DFT results

| Crystal | System | Functional | Remark | Result |
|---|---|---|---|---|
| tetragonal (P42/nmc) phase of Hf$_{0.5}$Zr$_{0.5}$O$_2$ doped with Y on 6.25% of cation sites, with 1.56% of the O sites vacant for charge compensation | clamped to the polar phase's (111) plane at +2% biaxial strain, in its own lowest orientation, one quasi-random Hf15Zr15Y2O63 cell | r2SCAN+rVV10 | the tetragonal cell is distorted, and is tetragonal only on average | effective coordination number of yttrium 7.3; mean bond length around Y 2.322 Å; effective coordination number of hafnium 6.3; mean bond length around Hf 2.126 Å; effective coordination number of zirconium 6.5; mean bond length around Zr 2.151 Å |
| ZrO$_2$:Y (Pca2₁, 6.25% cation-site substitution, 1.56% of O sites vacant for charge balance) | clamped to the polar phase's (111) plane at +1% biaxial strain, in its own lowest orientation, one quasi-random Zr30Y2O63 cell | r2SCAN+rVV10 | - | effective coordination number of yttrium 6.4; mean bond length around Y 2.269 Å; effective coordination number of zirconium 6.6; mean bond length around Zr 2.149 Å; effective coordination number of oxygen 3.4; mean bond length around O 2.153 Å |